Computed values

When the recoil ejection of Pt from the surface of bare Pt(111) slab (kick 25° from the outward normal at a random open azimuth to the Pt atom, which has 9 Pt-Pt bonds to the surface and is outermost, 0.80 nm² cell at 0 K, one trajectory after a recoil of 10.52 eV) is calculated with r2SCAN molecular dynamics, the rise of the Pt (at 19.34 fs) is 0.56 Å, the rise of the Pt (at 37.03 fs) is 1.05 Å, the rise of the Pt (at 55.63 fs) is 1.54 Å, the rise of the Pt (at 75.39 fs) is 2.02 Å, the rise of the Pt (at 100.47 fs) is 2.56 Å and the rise of the Pt (at 128.18 fs) is 3.04 Å.